Computed values

antipolar o-Hf0.5Zr0.5O2 (100) film (Pbca, freestanding, 6 cation layers thick), indexed on a 10.0 × 5.2 × 5.1 Å cell, Hf and Zr in alternate planes, with 2 NH3 taken up on each face per 27 Å² cell
functional: r2SCAN+rVV10
remark: not checked against measurements
surface excess stress parallel to the cell edge of length 5.06 Å (positive values indicate tension): -1.70 N/m
in-plane surface stress normal to the 5.06 Å lattice vector (positive = tensile): -0.69 N/m
magnitude of the shear component of the surface stress along the 5.06 Å axis: 0.00 N/m

4H-SiC (space group #186), (Cl_C + N_C) complex, 4H polytype, charge +1, spin 1/2, on the hexagonal site of C and the hexagonal site of C, about C1 symmetry, nucleus: N with 3 Si at 1.75 to 1.78 Å, part of the defect, 5.06 Å from the atom with the most spin
functional: HSE06
¹⁴N A-tensor eigenvalue of smallest magnitude: 0.17 MHz
principal component of A(¹⁴N) with the second-largest magnitude: 0.23 MHz
principal ¹⁴N hyperfine coupling constant of largest magnitude: 0.38 MHz
core polarisation term of the ¹⁴N isotropic HFCC: 0.01 MHz

a-GaZnO (Ga:Zn = 1:2), Zn atom (bonded to 4 O; 3.00 Å from the defect) at an O vacancy (charge +2; the missing O was bonded to 1 Ga and 2 Zn; nearest metals Ga at 1.9 Å, Zn at 2.6 Å, Zn at 3.0 Å, Ga at 3.0 Å and Zn at 3.6 Å)
functional: r2SCAN
remark: not checked against measurements; a learned potential made the glass; without the cell's charged background, about 0.2 eV higher per unit of positive charge; with the core hole its sign may differ
initial-state Zn 1s binding energy relative to the average for zinc in the defect-free film: -0.14 eV
change in the atom's initial-state Zn 1s binding energy on introducing the defect: -0.05 eV

reaction Ti(CH3)2Cp2* → Ti(CH3)Cp2* + CH3* on Si-terminated C54-TiSi2(111) precovered with 3.9 N(CH3)2 per nm², 1.82 nm² cell
functional: rev-vdW-DF2
remark: this method missed its lab check on clean surfaces' barriers; the search may have missed a lower arrangement of the layer
activation barrier relative to the adsorbed reactant: 0.86 eV
TS energy vs. gas-phase reactant: 0.31 eV
TS energy shift, covered minus clean surface, gas-referenced: 0.85 eV

Si3H8* → SiH3SiH2* + SiH3* on F-precovered, Si-terminated Mo3Si(110) (14.8 F/nm²), 1.35 nm² cell
functional: RPBE//rev-vdW-DF2
remark: not checked against measurements; the surface itself rearranges; the layer rearranges into a lower form than its reference; it may split as it lands; the layer rearranges into a higher form than its reference, and a lower one may exist; the layer has a lower arrangement that the search missed; may include a further rebuilding of the surface
reaction energy for separately adsorbed reactants and products: 1.22 eV

tetragonal (P42/nmc) Hf0.5Zr0.5O2 co-doped with 12.5 at.% Y and 6.25 at.% W (cation basis), stress-free, one quasi-random Hf13Zr13Y4W2O64 cell
functional: r2SCAN
remark: the same calculation in r2SCAN+rVV10 missed its lab check; the tetragonal cell is distorted, and is tetragonal only on average
ΔE relative to the polar Pca2_1 phase: -13.3 meV per formula unit

Si-Si bond breaking in Si(OH)2-Si by H2O with H3PO4 assistance, edge site, ten-atom Si cage with H termination, (100)-face cluster model, aqueous, 3 further explicit waters, etchant at 1 mol/L, associative path
functional: ωB97M-V/SMD//B3LYP-D4
remark: this method missed its lab check
ΔE_elec of the product complex vs. separated reactants: -134.2 kJ mol⁻¹

the reaction Al(N(CH3)2)3* → Al(N(CH3)2)2* + N(CH3)2* on Al-terminated θ-CuAl2(001) precovered with 2.2 Me-amd per nm², 1.83 nm² cell, Me-amd: N,N'-dimethylacetamidinate
functional: optB88-vdW//rev-vdW-DF2
remark: the same calculation in rev-vdW-DF2 missed its lab check on clean surfaces' barriers; the layer has a lower arrangement that the search missed; the layer rearranges into a higher form than its reference, and a lower one may exist
TS energy shift, covered minus clean surface, gas-referenced: 0.98 eV

Cu (space group Fm-3m), Ir-N pair (Ir on Cu's site and interstitial N), 108-site supercell, 3.16 Å apart, sharing 3 host neighbours, N beside 6 Cu
functional: r2SCAN
remark: not checked against measurements
binding energy of the complex (positive if association is favoured): -0.144 eV

gas-phase reaction Mo((CH3)3CN)2(N(CH3)2)2 + SiH3OH → Mo((CH3)3CN)2(N(CH3)2)(OSiH3) + HN(CH3)2, second reactant: a molecular model of a lone silanol, in its smallest model; surface modeled: silica
functional: ωB97X-D3(BJ)
length of the newly formed H–N bond in the second product: 1.01 angstrom
Mayer's bond order for the new hydrogen-nitrogen bond in the second-listed product: 0.98

adsorbate-free AlN(10-10), neutral Y atom on Al's site, 1.23 nm² cell
functional: r2SCAN+rVV10
remark: includes a rearrangement of the surface
average Y–host bond length for Y in the third atomic layer: 2.33 angstrom

bare wurtzite ZnO(10-10), ordered monolayer of the carboxylic acid C12H22O2 (R-COOH → RCOO* + H*, R = undec-10-enyl, H* on a surface anion), 4.47 molecules per nm², 3 per cell
functional: rev-vdW-DF2
remark: this kind of calculation missed its lab check; such tilts were far too large
mean θ_tilt (tail axis to surface normal): 35.3 °

m-HfO2, (C_O + Si_Hf) complex, on the O site with 3 Hf neighbours at a mean 2.08 Å, net spin 1 μB at charge +3 and 0 μB at charge +2
functional: HSE06 + one-dimensional multiphonon theory
remark: it has rearranged away from the named sites; other routes probably dominate; such values missed their lab check badly, and real capture can be far faster
electron capture cross-section σ_n at 300 K via direct multiphonon emission, defect charge q = +3 before capture: 5.6e-19 cm²
electron capture cross-section σ_n at 150 K via direct multiphonon emission, defect charge q = +3 before capture: 1.1e-19 cm²
electron capture cross-section σ_n at 450 K via direct multiphonon emission, defect charge q = +3 before capture: 3.8e-18 cm²
electron capture coefficient C_n at 300 K by direct multiphonon capture, initial charge state +3: 5.2e-12 cm³/s
E_σ for electron capture near 300 K, initial charge state q = +3: 0.10 eV

a-InZnO (In:Zn = 2:1), Zn atom (bonded to 4 O; to 5 O without the defect; 2.50 Å from the defect) at an O vacancy (charge +2; the missing O was bonded to 2 In and 2 Zn; nearest metals Zn at 2.1 Å, In at 2.4 Å, Zn at 2.5 Å, In at 2.7 Å and In at 3.2 Å)
functional: r2SCAN
remark: such values missed their lab check; a learned potential made the glass
zinc-67 quadrupolar coupling C_Q: -18.0 MHz
quadrupolar asymmetry parameter η_Q: 0.44

V_O–2F complex near the interface of m-HfO2(001) on a-SiO2, 1.5 Å into the monoclinic HfO2 from interface 1
functional: r2SCAN
remark: one site in one model; shallow levels aren't counted
stable charge across the gap of monoclinic HfO2: 0.00 e

Si0.5Ge0.5(100)-p(2×2) buckled dimers + 4.9 H/nm² (adsorbed on the bare surface), removal of one surface atom as SiH4(g), 1.23 nm² cell
functional: RPBE//r2SCAN+rVV10
remark: not checked against measurements; an upper bound; one random arrangement of the alloy
ΔE_rem (minimum over sites found, any ligands supplied by the surface): 2.87 eV

gas-phase reaction GeH4 + CH3CH2OH → GeH3OCH2CH3 + H2
functional: PBE0-D3(BJ)//ωB97X-D3(BJ)
remark: the same calculation in ωB97M-V missed its lab check on activation energies
activation enthalpy ΔH‡ at 298 K for the singlet pathway from isolated reactants: 165.2 kJ mol⁻¹

sublimation 1/2 Al2(CH2SiMe3)4(OiPr)2(s) → AlC11H29OSi2(g) (CH2SiMe3 has SMILES C[Si](C)(C)[CH2-]), molecular crystal, space group P-1, 2 formula units per primitive cell, hypothetical packing copied from the In analogue
functional: PBE0-D4//rev-vdW-DF2
remark: the same calculation in rev-vdW-DF2 missed its lab check on differences between like compounds
energy of sublimation in the static-lattice approximation: 189.9 kJ mol⁻¹
enthalpy of sublimation at 298 K, estimated as the static sublimation energy minus 2RT: 184.9 kJ mol⁻¹

SiO2(101) (α-cristobalite, 4.9 F/nm²), etch step (*O)SiF3 + HF(g) + NH3(g) → *OH + NH3(g) + SiF4(g) (HF breaking the last Si-O back bond, with NH3 as the proton's relay; once the site has reacted with 2 HF), 1.63 nm² cell
functional: r2SCAN+rVV10
remark: not checked against measurements
ΔE (separated reactants → separated products): -0.18 eV
ΔE (separated reactants → adsorbed products): -1.42 eV
product desorption energy (total for both gas molecules): 1.24 eV

corundum (Al2O3), (F_O + Vac_O) complex, net spin 1 μB at charge +2 and 0 μB at charge +1
functional: DD-r2SCAN
remark: the pair isn't bound at some charges; such barriers missed their lab check, and real ones can be far lower
E_b (Marcus), electron capture, q = +2: 1.87 eV
ΔE_b for hole capture, q = +1 (classical, from potential energy curves along the configuration coordinate): 1.44 eV
Marcus hole-capture barrier, q = +1: 1.44 eV

sublimation In2(C7H17N2O)2(Me)4(s) → In2(C7H17N2O)2(Me)4(g) (C7H17N2O has SMILES CN(C)CC([O-])CN(C)C), molecular crystal, space group P-1, 1 formula unit per primitive cell, an ordered model of a disordered crystal
functional: rev-vdW-DF2
remark: this method missed its lab check on differences between like compounds
zero-point energy contribution to the sublimation enthalpy: -0.4 kJ mol⁻¹

aqueous conversion of [RuO3(C2H5NO2)(H2O)] (trigonal bipyramidal, triplet, ligand bound by 1 amine N, protonated at carboxyl O) to [RuO2(C2H5NO2)(OH)2] (trigonal bipyramidal, singlet, ligand bound by 1 carboxyl O, protonated at amine N), balanced by liquid water; ligand, in any protonation state: glycinate
functional: ωB97M-V/SMD//B3LYP-D4 with 12 explicit outer waters and a learned potential's vibrations
remark: not checked against measurements; unsure by about 10 kJ/mol
standard Gibbs free energy change at 25 °C: 20.0 kJ mol⁻¹

bare (0001) face of beta-Si3N4, surface Si atom (bonded to 3 N, and to N of the adsorbate; 0.2 Å below the adsorbate-free surface's top heavy atom) beside reacted SiH3(NMe2) (split into C2H8NSi (on N and Si) and H (on Si)), coverage 0.67 per nm²
functional: r2SCAN+rVV10
remark: the surface is metastable, as it has a lower form; other products may be lower
smallest bonded Si–N distance: 1.62 angstrom
longest Si-N bond distance: 1.80 angstrom
length of the Si-N bond to the adsorbed species: 1.93 angstrom

bare NiSi(010), in the setting Pnma, whose b is the shortest axis, O atom (bonded to C and Al, and to Si of the surface) of intact adsorbed AlMe2(OiPr), coverage 0.44 per nm²
functional: RPBE ΔSCF on r2SCAN+rVV10 geometries
remark: its lab check passed, but had no case like this; the thin slab distorts; the surface is metastable, as it has a lower form; at best metastable, as a reacted form is lower
O 1s core-level binding energy relative to E_F (calibrated against one experimental peak): 532.53 eV